Computed values

Calculations on interstitial F in bixbyite In2O3 (space group Ia-3) (charge 0, spin 1/2, about C1 symmetry, nucleus: In with 6 O at 2.16 to 2.26 Å and 1 F at 2.17 Å, 2.17 Å from the atom with the most spin) with HSE (remark: the isotropic part lacks core polarization) yield a principal ¹¹⁵In hyperfine value (smallest in size) of -65.0 MHz, a principal ¹¹⁵In hyperfine value (middle in size) of -67.0 MHz and a principal ¹¹⁵In hyperfine value (largest in size) of -69.4 MHz.